Task: estimate the rev-vdW-DF2 result for Zn(C2H5)2 adsorbed on W(110) (remark: this method missed its lab check on binding energies; some starts fell apart, so it may be short-lived).
Answer: harmonic free energy of adsorption at 10 Pa and 200 °C -0.53 eV, harmonic free energy of adsorption at 10 Pa and 300 °C -0.27 eV and harmonic free energy of adsorption at 10 Pa and 400 °C -0.01 eV

Task: estimate the rev-vdW-DF2 result for an ordered monolayer of the alcohol C10H5F17O (R-OH → RO* + H*, R = 1H,1H,2H,2H-perfluorodecyl, H* on a surface anion) on bare AlN(10-10) (2.59 molecules per nm², 2 per cell) (remark: this kind of calculation missed its lab check).
Answer: d_SAM (top uncoated-surface atom to top adsorbate atom, excl. H) 10.9 Å

Q: What does HSE06 give for a defect pair of vanadium incorporated on the silicon sublattice and arsenic incorporated on the silicon sublattice in 4H-CSi (on the hexagonal site of Si and the quasi-cubic site of Si, net spin 1 μB at charge +1 and 2 μB at charge 0) (remark: from an extrapolated curve; such barriers missed their lab check, and real ones can be far lower)?
A: The classical hole trapping barrier from configuration-coordinate potential energy curves, defect charge 0 before capture is 0.94 eV.

Task: estimate the LAK on r²SCAN geometries result for an O atom (bonded to 2 Ga and 1 Zn at 1.81 to 2.02 Å) in amorphous In-Ga-Zn oxide (In:Ga:Zn = 3:2:1) (defect-free, quenched sample 4) (remark: such values missed their lab check; a learned potential made the glass).
Answer: ¹⁷O quadrupole coupling constant (C_Q) 5.12 MHz

Task: estimate the result of a mean-field microkinetic model on rev-vdW-DF2 (worse than guessing on published processes) for thermal ALD of TiSi2 on Si/Ti-terminated C54-TiSi2(131) (axes a < b < c) from TiBr4, then SiCl4, then H2 (doses: 10 Pa for 2 s then 100 Pa for 10 s then 100 Pa for 10 s, with 5 s purges) (remark: this model missed its lab check; some by-products' volatility is assumed; rests on which adsorbates are assumed to crowd each other; by-products leave only because the model's crowding weakens their binding).
Answer: lower bound of the atomic layer deposition temperature window, scanned over 50–400 °C 400 °C and ALD window upper limit (scan range 50–400 °C) 400 °C

Task: estimate the r2SCAN result for iron at the coincidence-lattice interface of molybdenum (110) with the oxygen-terminated (0001) face of α-quartz SiO2 (substituting on the most open Mo site, one solute atom per 1.19 nm², matched at 17:6 surface cells, rotated by 4.7°, SiO2 strained by -0.9% and -4.3%) (remark: not checked against measurements; an idealized interface, with no sites tried inside the SiO2; the partner has distorted).
Answer: segregation energy relative to a substitutional site in bulk Mo (negative = favorable segregation) 0.11 eV

Q: What does harmonic transition-state theory on RPBE//rev-vdW-DF2 give for the reaction N2H4* → 2 NH2* on Ru(10-15) precovered with 2.4 Me-amd per nm² (1.69 nm² cell, Me-amd: N,N'-dimethylacetamidinate) (remark: any barrier to entering the layer is left out)?
A: The log10(sr) at 300 °C, with sr the reactive sticking coefficient without blocking by the layer is -5.2.

Q: What does r²SCAN+rVV10 give for a H-phase WTe2 monolayer supported on a polar CuInP2S6 monolayer (√3×√3 on 1×1 cells, rotated by 30°, the polar layer strained to fit, the polar layer's dipole away from H-WTe2, which lies on its side without the Cu) (remark: not checked against measurements)?
A: The calculated electronic band gap is 0.4 eV.

Task: estimate the TASK on r²SCAN geometries result for the F-43m phase of BAs with Ge-for-B substitution at 3.12% of the B positions (doping level 1.1×10²¹ cm⁻³) (periodic array of neutral dopants, at the undoped r2SCAN lattice, no spin-orbit coupling) (remark: not checked against measurements).
Answer: calculated bandgap of the undoped material 1.579 eV

Q: What does r²SCAN molecular dynamics give for the oxygen recoil atom in indium gallium zinc oxide InGaZnO4 (layered, Ga/Zn-ordered structure, axes b < a < c, bonded to 1 Ga and 3 In, 182-atom cell at 0 K, kicked about 3° off [001], 56° from pointing at a bonded neighbour, on a line that passes 1.7 Å from the O atom 4.5 Å ahead, one trajectory after a recoil of 15.7 eV) (remark: may be off, as a trajectory didn't conserve energy well)?
A: The PKA displacement magnitude Δr(t = 27.37 fs) is 2.65 Å, the PKA displacement magnitude Δr(t = 43.29 fs) is 3.33 Å, the PKA displacement magnitude Δr(t = 63.42 fs) is 3.73 Å, the PKA displacement magnitude Δr(t = 94.01 fs) is 3.79 Å, the PKA displacement magnitude Δr(t = 139.01 fs) is 3.59 Å and the PKA displacement magnitude Δr(t = 210.26 fs) is 4.39 Å.

Q: What does r²SCAN + T-matrix and Boltzmann transport give for tungsten incorporated on the gallium sublattice in β-Ga2O3 [C2/m] (octahedral Ga site, charge +2, 1 unpaired electron, no free-carrier scattering, 1e20 defects/cm³) (remark: this method missed its lab check on dopants that give free carriers; the defect's scattering is probably a little low; leaves out scattering by the defect's spin or reorientation)?
A: The mean phonon-defect scattering rate at 1.5 THz (force-constant perturbation only) is 1.5 ns⁻¹, the mean phonon-defect scattering rate at 2 THz (force-constant perturbation only) is 9.4 ns⁻¹, the mean phonon-defect scattering rate at 3 THz (force-constant perturbation only) is 79 ns⁻¹, the mean phonon-defect scattering rate at 4 THz (force-constant perturbation only) is 67 ns⁻¹ and the mean phonon-defect scattering rate at 6 THz (force-constant perturbation only) is 64 ns⁻¹.

Task: estimate the HSE06 result for an O vacancy holding one H (charge 0; as H on metal; the missing O was bonded to 2 Ga and 1 Zn; nearest metals Ga at 1.9 Å, Ga at 2.0 Å, Zn at 2.3 Å, Ga at 3.2 Å and Ga at 3.3 Å) in amorphous gallium-zinc oxide (5:1 Ga:Zn) (remark: not checked against measurements; a learned potential made the glass; it may ionize in a larger cell).
Answer: energy relative to the average of the states with one more and one fewer electron (positive means this form is never stable) 1.09 eV

Task: estimate the r²SCAN+rVV10 result for layered hexagonal phase of GaN containing beryllium at 16.7% and germanium at 16.7% of the cation sites, constrained to stay flat (stress-free, one quasi-random Ga32Be8Ge8N48 cell).
Answer: ECN of N 3.2 and average bond distance of N to its bonded neighbors 1.862 Å

Q: What does RPBE on r²SCAN geometries give for Ge at an W site in a-W39Si23N38 (mean over sites) (remark: not checked against measurements; a learned potential made the glass; other atoms move most in some hops; some hops don't start from their lowest state; some hops end in hardly any well; some hops differ from the host atom's; sites were chosen for an easy hop of the host's atom)?
A: The difference in vacancy-mediated diffusion activation energy from W self-diffusion, taken as barrier difference less vacancy binding energy is -1.10 eV.

Task: estimate the r²SCAN-D4//ωB97X-D3(BJ) result for the gas-phase dissociative ionization e⁻ + MnCp(CO)2(CNMe) → MnCp(CO)(CNMe) + CO⁺ + 2 e⁻ (CNMe: methyl isocyanide) (remark: the double hybrid and the other functionals disagree; a ground state's spin is unsure).
Answer: thermochemical threshold Eth(0 K) 16.19 eV

Task: estimate the PBEsol result for the Ruddlesden–Popper (RP) compound Ca5Zr4O13 (stress-free, space group Cmc21, the ideal Ruddlesden-Popper cell's axes a ≤ b) (remark: the same calculation in PBEsol on the r2SCAN+rVV10 structure missed its lab check).
Answer: electronic contribution to the permittivity along a 4.54, ε^∞_bb 4.54 and high-frequency dielectric constant along c 4.44

Task: estimate the PBEsol on HSE06 geometries result for a defect pair of lanthanum incorporated on the hafnium sublattice and lanthanum incorporated on the hafnium sublattice in monoclinic HfO2 (charge -1, spin 1/2, about C1 symmetry, nucleus: Hf with 7 O at 2.06 to 2.20 Å, 2.16 Å from the atom with the most spin) (remark: this charge is never the stable one; the isotropic part lacks core polarization).
Answer: ¹⁷⁷Hf isotropic hyperfine parameter a_iso -15.3 MHz and dipolar ¹⁷⁷Hf hyperfine coupling constant T (A∥ = a_iso + 2T) -0.44 MHz

Task: estimate the RPBE result for O grain boundary diffusion along the Σ9 (221)[1-10] symmetric tilt boundary in fcc Ag (remark: the same calculation in r2SCAN missed its lab check).
Answer: segregation energy referenced to the solute's lowest-energy site in bulk Ag (negative values favor segregation) -0.53 eV

Task: estimate the r2SCAN result for Mg migration by the interstitial mechanism in Ta4N5 [I4/m].
Answer: net atomic charge of Mg from Bader analysis, lowest-energy state 1.72 e, magnetic moment of the magnesium atom in the minimum-energy configuration 0 μ_B, relaxation volume Ω_rel of the lowest-energy state 4.8 Å3 and minimum Mg-N distance in the ground state 2.13 Å

Task: estimate the HSE06 result for Sn on Zn's site in zinc-blende ZnS [F-43m] (in its lowest form at each charge) (remark: not checked against measurements).
Answer: isotropic elastic dipole in charge state +2 with the Fermi level at the VBM (positive for lattice expansion) 8.9 eV

Task: estimate the RPBE result for the Nb-Al compound NbAl3 [I4/mmm] (D022 structure, in biaxial tension in (001), equal strains in the plane, free along its normal) (remark: not checked against measurements).
Answer: ideal biaxial strength (first maximum of the true stress) 20.6 GPa and nominal equibiaxial strain at the stress maximum 14 %

Task: estimate the binary-encounter-Bethe (BEB) theory on G0W0 levels//ωB97X-D3(BJ) result for gaseous InH (name: indium monohydride) (remark: not checked against measurements).
Answer: electron energy at which the ionization cross section peaks 60 eV

Q: What does r2SCAN give for near-interface Al_In plus F in an a-HfO2/a-In2O3 stack (6.7 Å into the amorphous In2O3 from interface 1) (remark: one site in one model; includes a wider rearrangement of the stack; not checked against measurements)?
A: The passivation reaction energy at the midgap Fermi level of amorphous In2O3, chemical potential set by F2 molecules (negative if exothermic) is -2.49 eV and the reaction energy of passivation by HF with release of 1/2 H2, Fermi level at midgap of amorphous In2O3 (negative = exothermic) is 0.33 eV.

Task: estimate the r²SCAN+rVV10 result for perovskite-phase SrTiO3 with Ba occupying 4 of the Sr sites and Zr occupying 4 of the Ti sites in 8 formula units (one quasi-random cell, stress-free, space group P1) (remark: not checked against measurements).
Answer: ECoN(Ba) 11.2, maximum atomic displacement of Ba relative to its ideal position 0.12 Å, average length of the bonds to titanium 1.947 Å, shortest Ti bond length 1.821 Å, ECoN(Ti) 5.2 and maximum atomic displacement of Ti relative to its ideal position 0.20 Å

Task: estimate the rev-vdW-DF2 result for Hf(HBr)(NH2)Br3 adsorbed on Hf/N-terminated HfN(100).
Answer: sum of net atomic Bader charges over the adsorbate -0.85 e, Δφ on adsorption at 1.03 nm² per adsorbate 0.07 eV and highest harmonic vibrational frequency of the adsorbate 3405 1/cm

Q: What does r2SCAN give for a Ga atom (bonded to 4 O; 3.81 Å from the defect) at an O vacancy (charge +2; the missing O was bonded to 3 In and 1 Ga; nearest metals In at 2.2 Å, Ga at 2.2 Å, In at 2.3 Å, In at 2.5 Å and In at 3.3 Å) in amorphous indium-gallium oxide (3:1 In:Ga) (remark: not checked against measurements; a learned potential made the glass; the structure isn't a minimum in HSE06; without the cell's charged background, about 0.2 eV higher per unit of positive charge; with the core hole its sign may differ)?
A: The Ga 1s binding energy shift in the initial-state approximation, relative to the Ga mean in the pristine film is -0.06 eV and the initial-state Ga 1s core-level binding energy shift relative to the same atom in the defect-free structure is 0.00 eV.

Q: What does r²SCAN+rVV10//rev-vdW-DF2 give for SiFCH3* ⟶ SiCH3* + F* on the Si-terminated ZrSi2(021) surface (c < a < b) (remark: the same calculation in rev-vdW-DF2 missed its lab check; the barrier may be too low, as DFT didn't follow the whole path)?
A: The forward barrier Ea,fwd, referenced to the adsorbed reactant is 0.65 eV.

Task: estimate the optB88-vdW//rev-vdW-DF2 result for Nb(CH3)3Cl2 adsorbed on Si-terminated NbSi2(10-12) precovered with 6.5 CH3 per nm² (1.53 nm² cell) (remark: the same calculation in rev-vdW-DF2 missed its lab check on clean surfaces; the surface itself rearranges; may include a further rebuilding of the surface).
Answer: adsorption energy ΔE_ads (exothermic negative) -0.73 eV

Q: What does optB88-vdW//rev-vdW-DF2 give for the reaction HCN* → CN* + H* on Al/Ir-terminated IrAl(110) precovered with 15.6 Al per nm² (1.02 nm² cell) (remark: the same calculation in rev-vdW-DF2 missed its lab check on clean surfaces' barriers)?
A: The forward barrier Ea,fwd, referenced to the adsorbed reactant is 1.89 eV, the energy of the activated complex relative to the reactant in the gas phase is 0.07 eV and the change in transition-state energy from the clean surface, with both energies relative to the gas is 0.35 eV.

Q: What does r²SCAN on r²SCAN+rVV10 geometries give for one Xe atom in glassy TiSi2O6 (at one cell's lowest site, centred 3.15 Å from the nearest atom of the undisturbed glass, closest contact Xe to O 3.36 Å) (remark: not checked against measurements; a learned potential made the glass; bonds of the glass change)?
A: The solution energy (relative to the free gas, negative if bound) is 0.14 eV.

Task: estimate the DD-PBE0 on HSE06 geometries result for cobalt incorporated on the titanium sublattice in tetragonal O3SrTi (charge +1, spin 1, about C1 symmetry, nucleus: Sr with 12 O at 2.66 to 2.87 Å, 3.33 Å from the atom with the most spin, mean of 3 alike) (remark: a lower, rearranged state exists; some of the distortion may be the host's own).
Answer: ⁸⁷Sr quadrupole coupling e²Qq/h 6.14 MHz and atomic spin population (Voronoi partitioning) 0.002 electrons

Task: estimate the RPBE result for As at the Σ3 (112)[1-10] symmetric tilt grain boundary of bcc Mo (one solute atom per 0.73 nm²) (remark: only its sign in r2SCAN was checked against measurements).
Answer: Rice-Wang embrittlement energy per solute atom, signed negative for embrittlers and positive for cohesion enhancers, solute at its lowest-energy site on either fracture surface -2.29 eV